Simulation summary

formula  space group  theory  interband ε$_2$ averaged over 800–2500 nm
Mg$_4$HfAu$_5$ intermetallic  No. 123  r²SCAN  44
strontium silver zinc silicide (SrAgZnSi$_2$)  No. 119  r²SCAN  8.9
Pd$_8$Ag intermetallic  No. 139  r²SCAN  42
Sc2ZrZnN  P4/mmm  r²SCAN  12
thorium digermanide (ThGe$_2$)  No. 63  r²SCAN  40
Chevrel-phase Mo$_6$DyS$_8$  -  r²SCAN  3.0
NbPd$_2$Cu$_2$ intermetallic  No. 12  r²SCAN  34
CaScTaIr2  I-4m2  r²SCAN  27
lanthanum palladium silicide (La$_2$Pd$_6$Si)  No. 166  r²SCAN  25
HfRhPd$_2$ intermetallic  No. 123  r²SCAN  17
YPd$_7$Sn$_2$ intermetallic  No. 139  r²SCAN  25
VCrPd intermetallic  No. 129  r²SCAN  52
yttrium ruthenium rhodium boride (YRuRhB$_2$)  No. 119  r²SCAN  34
HfNiCuIn  F-43m  r²SCAN  29
calcium silver silicide (CaAgSi$_2$)  No. 63  r²SCAN  27
yttrium copper indium germanide (Y$_3$CuIn$_3$Ge$_2$)  No. 189  r²SCAN  31